Experimentally, MgO (Fm-3m) has an electron affinity of 0.85 eV. At the HSE06@PBE level, a MgO(1 1 0) slab (#225) (13.4 Å thick layer) shows an EA of 2.3 eV.

According to GGA-PBE, the (11-20) surface of Pb2SSe (R-3m) (8.6 Å film) has an EA of 3.4 eV.

At the r²SCAN level, a GeBi2S2Te2(10-11) slab (#166) (10.6 Å thick layer) shows an EA of 4.6 eV.

At the HSE06@PBE level, an ordered Mg0.25Cd0.5Hg0.25Se(0 1 0) slab (#8) (4.3 Å thick layer) shows an EA of 3.6 eV.

Experiment gives SnO2 (P42/mnm) an electron affinity of 4.8 eV. At the HSE06@PBE level, a SnO2(0001) slab (#154) (6.4 Å thick layer) shows an EA of 6.5 eV.

According to revPBE+D3(BJ), an ordered Cd0.5Mg0.5S0.5Se0.5(11-20) slab (#160) (8.4 Å thick layer) has an EA of 3.8 eV.

At the PBE+D3(BJ) level, an ultrathin sheet of ordered W0.5Mo0.5S0.5Se1.5 (#8) (2L) shows an EA of 4.1 eV.

According to GGA-PBE, the (11-20) surface of MgGeN2 (P3m1) (9.6 Å film) has an EA of 4.0 eV.

At the r²SCAN level, the point defect V_Sn[0] in a sheet of SnS2 (36-site supercell) shows an EA of 5.2 eV.

According to GGA-PBE, a ScAlO3(11-20) slab (#161) (10.1 Å thick layer) has an EA of 2.9 eV.

According to LDA, an Ag4WO4(1 1 0) slab (#139) (9.9 Å thick layer) has an EA of 4.3 eV.

According to PW91, a KAuCl4(1 0 0) slab (#140) (3.5 Å thick layer) has an EA of 5.1 eV.